{"compound": "α-AlF3(01-12) with one added AlF3 unit", "system": "reaction Al(CF3COO)* + 2 F* → AlF2(CF3COO)(g) at the added Al atom (originally bonded to 5 F), 1.92 nm² cell", "method": "rev-vdW-DF2//r²SCAN+rVV10", "remark": "not checked against measurements; a state may be metastable", "desorption energy of the etch product [eV]": 2.84}